Na2Mg(SO4)2·4H2O (space group P2_1/c) / HSE06 / calculated band gap: 7.3 eV
BaMgAl (space group Pnma) / r²SCAN / absorption cross section per particle volume (C_abs/V) for a small sphere immersed in water, 400 to 700 nm: 18 μm²/μm³ / absorption cross section per particle volume (C_abs/V) for a small sphere immersed in water, 700 to 1350 nm: 6.2 μm²/μm³
La5CuPb3 (space group P6_3/mcm) / r²SCAN / PDOS(EF) of lanthanum 5d orbitals per eV per atom of La: 0.95 / PDOS(EF) of lanthanum 4f orbitals per eV per atom of La: 0.073 / PDOS(EF) of copper 3d orbitals per eV per atom of Cu: 0.050 / PDOS(EF) of lead 6s orbitals per eV per atom of Pb: 0.012 / PDOS(EF) of lead 6p orbitals per eV per atom of Pb: 0.15
Ag4SeF (space group P2_1/m) / r²SCAN / average partial charge on silver by Bader partitioning: 0.32 e / average partial charge on selenium by Bader partitioning: -0.51 e / average partial charge on fluorine by Bader partitioning: -0.75 e